Simulation summary

underdense amorphous InGaZnO4 of density 5.53 g/cm³, In atom (neighbours O at 2.10, 2.11, 2.11, 2.15 and 2.23 Å; nearest metal Zn at 3.03 Å; 5.03 Å from the defect) at an O vacancy (charge +1; the missing O was bonded to 3 In and 1 Ga; nearest metals In at 1.8 Å, Ga at 2.0 Å, In at 2.5 Å, In at 2.6 Å and Zn at 3.2 Å) / LAK on r2SCAN geometries (remark: a learned potential made the glass; this form is never the stable one in HSE06) / s-orbital spin population in the atom's PAW sphere: 0.005 electrons / np↑ − np↓ within the atomic PAW sphere: 0.003 electrons / nd↑ − nd↓ in the atom's PAW sphere: 0.001 electrons
amorphous In-Zn oxide (In:Zn = 1:3), Zn atom (neighbours O at 1.86, 1.91, 2.05 and 2.06 Å; nearest metal Zn at 2.71 Å; 4.7 Å from the defect) at an O vacancy (charge +1; the missing O was bonded to 4 Zn; nearest metals Zn at 1.7 Å, Zn at 2.0 Å, Zn at 2.4 Å, Zn at 2.5 Å and Zn at 3.4 Å) / r2SCAN meta-GGA (remark: a learned potential made the glass; this form is never the stable one in HSE06) / s-orbital spin population in the atom's PAW sphere: 0.004 electrons / np↑ − np↓ within the atomic PAW sphere: 0.004 electrons / nd↑ − nd↓ in the atom's PAW sphere: 0.002 electrons
In-Ga-Zn oxide (amorphous, 3:1:2 metal atomic ratio), Zn atom (neighbours O at 1.89, 1.99 and 2.06 Å; nearest metal Zn at 2.82 Å; 2.08 Å from the defect) with the most spin in its sphere at an O vacancy (charge +1; the missing O was bonded to 1 In, 1 Ga and 2 Zn; nearest metals Zn at 2.1 Å, Zn at 2.1 Å, In at 2.5 Å, Ga at 2.9 Å and Ga at 3.2 Å) / HSE06 on r2SCAN geometries (remark: a learned potential made the glass; it may ionize in a larger cell; this form is never the stable one in HSE06) / s-orbital spin population in the atom's PAW sphere: 0.070 electrons / np↑ − np↓ within the atomic PAW sphere: 0.050 electrons / nd↑ − nd↓ in the atom's PAW sphere: -0.001 electrons
amorphous In-Zn mixed oxide with a molar In-to-Zn ratio of 1:2, O atom (neighbours Zn at 1.90 Å (which has 4 O), Zn at 1.98 Å (3 O), Zn at 2.01 Å (4 O), In at 2.36 Å (6 O); 3.77 Å from the defect) at an O vacancy holding one H (charge 0; as H on metal; the missing O was bonded to 1 In and 3 Zn; nearest metals Zn at 2.0 Å, Zn at 2.2 Å, Zn at 2.3 Å, In at 2.4 Å and Zn at 2.7 Å) / r2SCAN meta-GGA (remark: a learned potential made the glass; it may ionize in a larger cell; this form is never the stable one in HSE06) / s-orbital spin population in the atom's PAW sphere: 0.006 electrons / np↑ − np↓ within the atomic PAW sphere: 0.064 electrons
amorphous Ga-Zn mixed oxide with a molar Ga-to-Zn ratio of 1:2, Ga atom (neighbours O at 1.82, 1.83, 1.87 and 1.87 Å; nearest metal Zn at 2.95 Å; 4.27 Å from the defect) at an O vacancy (charge +1; the missing O was bonded to 1 Ga and 3 Zn; nearest metals Ga at 1.7 Å, Zn at 1.8 Å, Zn at 2.6 Å, Zn at 2.6 Å and Zn at 3.5 Å) / r2SCAN meta-GGA (remark: a learned potential made the glass; this form is never the stable one in HSE06) / s-orbital spin population in the atom's PAW sphere: 0.003 electrons / np↑ − np↓ within the atomic PAW sphere: 0.003 electrons / nd↑ − nd↓ in the atom's PAW sphere: 0.001 electrons
In-Ga-Zn oxide (amorphous, 2:3:1 metal atomic ratio), Ga atom (neighbours O at 1.88, 1.89 and 1.90 Å; nearest metal Ga at 3.02 Å; 2.08 Å from the defect) with the most spin in its sphere at an O vacancy holding two H (charge +1; as H2; the missing O was bonded to 1 In, 2 Ga and 1 Zn; nearest metals Ga at 2.1 Å, Ga at 2.3 Å, In at 2.4 Å, Zn at 2.8 Å and Ga at 3.4 Å) / r2SCAN meta-GGA (remark: a learned potential made the glass; this form is never the stable one in HSE06) / s-orbital spin population in the atom's PAW sphere: 0.124 electrons / np↑ − np↓ within the atomic PAW sphere: 0.107 electrons / nd↑ − nd↓ in the atom's PAW sphere: 0.004 electrons
In-Ga-Zn oxide (amorphous, 1:1:2 metal atomic ratio), O atom (neighbours Zn at 1.94 Å (which has 3 O), Ga at 1.97 Å (4 O), Zn at 2.00 Å (4 O), Zn at 2.06 Å (4 O); 2.47 Å from the defect) at an O vacancy (charge +1; the missing O was bonded to 2 In and 2 Zn; nearest metals Zn at 1.8 Å, In at 2.2 Å, In at 2.5 Å, Zn at 2.6 Å and Ga at 3.3 Å) / LAK on r2SCAN geometries (remark: a learned potential made the glass; this form is never the stable one in HSE06) / s-orbital spin population in the atom's PAW sphere: 0.006 electrons / np↑ − np↓ within the atomic PAW sphere: 0.037 electrons
amorphous In-Zn mixed oxide with a molar In-to-Zn ratio of 1:5, O atom (neighbours Zn at 1.98 Å (which has 4 O), Zn at 2.03 Å (4 O), In at 2.11 Å (3 O), In at 2.34 Å (5 O); 3.35 Å from the defect) at an O vacancy holding one H (charge 0; as H on metal; the missing O was bonded to 1 In and 2 Zn; nearest metals In at 1.7 Å, Zn at 2.2 Å, Zn at 2.5 Å, Zn at 2.6 Å and Zn at 3.1 Å) / LAK on r2SCAN geometries (remark: a learned potential made the glass; this form is never the stable one in HSE06) / s-orbital spin population in the atom's PAW sphere: 0.003 electrons / np↑ − np↓ within the atomic PAW sphere: 0.054 electrons
In-Ga-Zn oxide (amorphous, 1:1:4 metal atomic ratio), In atom (neighbours O at 2.11, 2.13, 2.14, 2.22 and 2.27 Å; H at 1.98 Å; nearest metal Zn at 3.15 Å; 1.98 Å from the defect) at interstitial H (charge 0; as H on metal; nearest metals Zn at 1.7 Å, In at 2.0 Å, Zn at 2.7 Å, In at 2.8 Å and Zn at 3.2 Å) / LAK on r2SCAN geometries (remark: a learned potential made the glass; the structure isn't a minimum in HSE06; this form is never the stable one in HSE06) / s-orbital spin population in the atom's PAW sphere: -0.007 electrons / np↑ − np↓ within the atomic PAW sphere: -0.003 electrons / nd↑ − nd↓ in the atom's PAW sphere: 0.012 electrons
amorphous In-Ga mixed oxide with a molar In-to-Ga ratio of 1:5, Ga atom (neighbours O at 1.81, 1.85, 1.85 and 1.87 Å; nearest metal Ga at 3.03 Å; 4.96 Å from the defect) at an O vacancy holding one H (charge 0; as H on metal; the missing O was bonded to 1 In and 3 Ga; nearest metals Ga at 1.9 Å, Ga at 2.1 Å, In at 2.3 Å, Ga at 2.3 Å and In at 3.5 Å) / r2SCAN meta-GGA (remark: a learned potential made the glass; it may ionize in a larger cell; this form is never the stable one in HSE06) / s-orbital spin population in the atom's PAW sphere: 0.007 electrons / np↑ − np↓ within the atomic PAW sphere: 0.006 electrons / nd↑ − nd↓ in the atom's PAW sphere: 0.001 electrons
In-Ga-Zn oxide (amorphous, 1:4:1 metal atomic ratio), Ga atom (neighbours O at 1.89, 1.90 and 1.90 Å; H at 1.88 Å; nearest metal Zn at 3.00 Å; 1.66 Å from the defect) with the most spin in its sphere at an O vacancy holding one H (charge 0; as H on metal; the missing O was bonded to 2 Ga and 1 Zn; nearest metals Ga at 1.7 Å, Ga at 2.0 Å, Zn at 2.2 Å, Ga at 3.3 Å and Ga at 3.3 Å) / HSE06 on r2SCAN geometries (remark: a learned potential made the glass; it may ionize in a larger cell; this form is never the stable one in HSE06) / s-orbital spin population in the atom's PAW sphere: 0.132 electrons / np↑ − np↓ within the atomic PAW sphere: 0.074 electrons / nd↑ − nd↓ in the atom's PAW sphere: 0.007 electrons
amorphous Ga-Zn mixed oxide with a molar Ga-to-Zn ratio of 1:1, O atom (neighbours Ga at 1.80 Å (which has 4 O), Ga at 1.86 Å (3 O), Zn at 2.03 Å (5 O); 3.07 Å from the defect) at an O vacancy (charge +1; the missing O was bonded to 2 Ga and 1 Zn; nearest metals Ga at 1.7 Å, Ga at 2.9 Å, Zn at 3.0 Å, Ga at 3.0 Å and Ga at 3.7 Å) / LAK on r2SCAN geometries (remark: a learned potential made the glass; this form is never the stable one in HSE06) / s-orbital spin population in the atom's PAW sphere: 0.006 electrons / np↑ − np↓ within the atomic PAW sphere: 0.049 electrons
amorphous Ga-Zn mixed oxide with a molar Ga-to-Zn ratio of 5:1, Ga atom (neighbours O at 1.81, 1.86, 1.87 and 1.89 Å; nearest metal Ga at 3.09 Å; 5.15 Å from the defect) at an O vacancy holding one H (charge 0; as H on metal; the missing O was bonded to 2 Ga and 1 Zn; nearest metals Ga at 1.6 Å, Ga at 1.8 Å, Zn at 2.2 Å, Ga at 2.9 Å and Ga at 3.1 Å) / LAK on r2SCAN geometries (remark: a learned potential made the glass; it may ionize in a larger cell; this form is never the stable one in HSE06) / s-orbital spin population in the atom's PAW sphere: 0.008 electrons / np↑ − np↓ within the atomic PAW sphere: 0.003 electrons / nd↑ − nd↓ in the atom's PAW sphere: 0.001 electrons
In-Ga-Zn oxide (amorphous, 1:3:6 metal atomic ratio), O atom (neighbours Ga at 1.87 Å (which has 4 O), Ga at 1.90 Å (4 O), Zn at 2.05 Å (4 O), Zn at 2.19 Å (4 O); H at 2.22 Å; 2.22 Å from the defect) at interstitial H (charge 0; as H on metal; nearest metals Zn at 1.8 Å, Zn at 1.8 Å, Ga at 2.4 Å, Ga at 2.7 Å and Zn at 3.0 Å) / LAK on r2SCAN geometries (remark: a learned potential made the glass; the structure isn't a minimum in HSE06; this form is never the stable one in HSE06) / s-orbital spin population in the atom's PAW sphere: 0.005 electrons / np↑ − np↓ within the atomic PAW sphere: 0.065 electrons
In-Ga-Zn oxide (amorphous, 1:3:2 metal atomic ratio), Ga atom (neighbours O at 1.78, 1.84, 1.84 and 1.95 Å; nearest metal Zn at 2.95 Å; 4.88 Å from the defect) at an O vacancy (charge +1; the missing O was bonded to 1 In and 2 Ga; nearest metals Ga at 1.8 Å, Ga at 1.9 Å, In at 2.7 Å, Zn at 3.4 Å and In at 3.5 Å) / HSE06 on r2SCAN geometries (remark: a learned potential made the glass; this form is never the stable one in HSE06) / s-orbital spin population in the atom's PAW sphere: 0.001 electrons / np↑ − np↓ within the atomic PAW sphere: 0.003 electrons / nd↑ − nd↓ in the atom's PAW sphere: 0.002 electrons
amorphous In-Zn oxide (In:Zn = 1:1), O atom (neighbours Zn at 2.04 Å (which has 4 O), In at 2.09 Å (4 O), In at 2.21 Å (6 O), In at 2.26 Å (6 O); 3.61 Å from the defect) at an O vacancy (charge +1; the missing O was bonded to 2 In and 1 Zn; nearest metals In at 2.0 Å, Zn at 2.1 Å, In at 2.2 Å, In at 3.1 Å and In at 3.3 Å) / HSE06 on r2SCAN geometries (remark: a learned potential made the glass; it may ionize in a larger cell; this form is never the stable one in HSE06) / s-orbital spin population in the atom's PAW sphere: 0.004 electrons / np↑ − np↓ within the atomic PAW sphere: 0.035 electrons